When the aqueous reaction Br2 + Ge(OH)2(SiH3)2 → GeBr(OH)2(SiH3) + SiH3Br (undissociated molecules at 1 mol/L in pure water, no explicit solvent) is calculated with LC-ωPBE-D3(BJ)/SMD//B3LYP-D4 (remark: checked against only a few measurements), the Gibbs energy of reaction at 25 °C is -272.3 kJ/mol.
We ran LC-ωPBE-D3(BJ)/SMD//B3LYP-D4 on the conversion of Sc(OH)2(OScF(OH)(H2O))(H2O) into ScF2(OH)(H2O) and Sc(OH)3(H2O) by reaction with HF in water (1 M undissociated species in pure water, implicit solvent only) (remark: checked against only a few measurements; the continuum hydrates HF too weakly) and found that its Gibbs energy of reaction at 25 °C is -31.4 kJ/mol.
We ran DLPNO-CCSD(T)/CBS//B3LYP-D4 plus ωB97M-V/SMD solvation on the aqueous reaction with reactants NH3 and SiH2(GeH3)2 and products SiH2(NH2)(GeH3) and GeH4 (1 M undissociated species in pure water, implicit solvent only) (remark: checked against only a few measurements) and found that its Gibbs energy of reaction at 25 °C is -15.9 kJ/mol.
We ran LC-ωPBE-D3(BJ)/SMD//B3LYP-D4 on the aqueous reaction with reactants SiF(GeH3)3 and H2O2 and products SiF(GeH3)2(OGeH3) and H2O (1 M undissociated species in pure water, implicit solvent only) (remark: checked against only a few measurements) and found that its Gibbs energy of reaction at 25 °C is -442.1 kJ/mol.
We ran r²SCAN-D4/SMD//B3LYP-D4 on the aqueous reaction with reactants CH3C(O)OOH and GeF3(SnH3) and products CH3COOH and GeF3(OSnH3) (1 M undissociated species in pure water, implicit solvent only) (remark: checked against only a few measurements) and found that its Gibbs energy of reaction at 25 °C is -315.3 kJ/mol.
We ran ωB97M-V/C-PCM//B3LYP-D4 on the aqueous reaction with reactants H2O and GeHF(GeH3)2 and products H2 and GeF(OH)(GeH3)2 (1 M undissociated species in pure water, implicit solvent only) (remark: checked against only a few measurements) and found that its Gibbs energy of reaction at 25 °C is -21.1 kJ/mol.
We ran PBE0-D3(BJ)/SMD//B3LYP-D4 on the aqueous reaction with reactants H2O2 and GeH(OH)(GeH3)2 and products H2O and GeH(OOH)(GeH3)2 (1 M undissociated species in pure water, implicit solvent only) (remark: checked against only a few measurements) and found that its Gibbs energy of reaction at 25 °C is 5.9 kJ/mol.
We ran ωB97M-V/SMD//B3LYP-D4 on the aqueous reaction with reactants H2O2 and GeCl(OH)3 and products HCl and Ge(OH)3(OOH) (1 M undissociated species in pure water, implicit solvent only) (remark: checked against only a few measurements) and found that its Gibbs energy of reaction at 25 °C is 47.7 kJ/mol and its electronic energy of reaction is 51.6 kJ/mol.
We ran r²SCAN-D4/SMD//B3LYP-D4 on the aqueous reaction with reactants CH3C(O)OOH and SnH3(GeH3) and products CH3COOH and SnH3(OGeH3) (1 M undissociated species in pure water, implicit solvent only) (remark: checked against only a few measurements) and found that its Gibbs energy of reaction at 25 °C is -319.8 kJ/mol.
We ran ωB97M-V/SMD//B3LYP-D4 on the aqueous reaction with reactants H2O and Ge(GeH3)(OGeH3)3 and products GeH4 and Ge(OH)(OGeH3)3 (1 M undissociated species in pure water, implicit solvent only) (remark: checked against only a few measurements) and found that its Gibbs energy of reaction at 25 °C is -12.8 kJ/mol and its electronic energy of reaction is 7.0 kJ/mol.
When the aqueous reaction S(O)2(OH)(OOH) + Si(OH)3(CH2SiH3) → H2SO4 + Si(OH)3(OCH2SiH3) (undissociated molecules at 1 mol/L in pure water, no explicit solvent) is calculated with LC-ωPBE-D3(BJ)/SMD//B3LYP-D4 (remark: checked against only a few measurements), the Gibbs energy of reaction at 25 °C is -329.5 kJ/mol.
We ran DLPNO-CCSD(T)/CBS//B3LYP-D4 plus ωB97M-V/SMD solvation on the aqueous reaction with reactants HF and Si(OH)3(CH2SiH3) and products SiH3(CH3) and SiF(OH)3 (1 M undissociated species in pure water, implicit solvent only) (remark: checked against only a few measurements; the continuum hydrates HF too weakly) and found that its Gibbs energy of reaction at 25 °C is -131.2 kJ/mol.